DFT results

DFT-PBEsol run on TcRuAl2 (Fm-3m, no. 225) finished: E_f = -0.40 eV/atom
DFT-PBEsol run on LaY4Co4 (Immm, no. 71) finished: E_f = -0.13 eV/atom
DFT (r2SCAN) run on CaMoO3F2 (Cc) finished: E_f = -2.95 eV/atom
DFT-PBEsol run on CaPdGeSi2 (I4mm, no. 107) finished: E_f = -0.57 eV/atom
r2SCAN+rVV10 run on NbMoTe2I2 (Imm2, no. 44) finished: E_f = -0.45 eV/atom
DFT (r2SCAN) run on ordered BaIn1.5Ga0.5 (Cm, no. 8) finished: E_f = -0.61 eV/atom
DFT (r2SCAN) run on K2VOF5 (I4mm, no. 107) finished: E_f = -3.05 eV/atom
r2SCAN+rVV10 run on AgBiCdSe3 (C2/m, no. 12) finished: E_f = -0.44 eV/atom
DFT (r2SCAN) run on chalcopyrite copper indium telluride finished: E_f = -0.37 eV/atom [experiment: formation enthalpy -107.1 kJ/mol]
DFT (r2SCAN) run on Li2IrN (P4/mmm, no. 123) finished: E_f = -0.32 eV/atom
r2SCAN+rVV10 run on SrAc2S2F4 (I4/mmm) finished: E_f = -3.80 eV/atom
r2SCANh run on AgSn2Se2I (R3m, no. 160) finished: E_f = -0.36 eV/atom